PBEsol run on diamond-cubic Ge (Fd-3m), As on Ge's site next to N on Ge's site, at the measured lattice, charge 0, C3v symmetry finished: N–Ge separation averaged over 3 neighbours of the defect's nitrogen atom (64-site supercell, single-k-point sampling) = 1.948 Å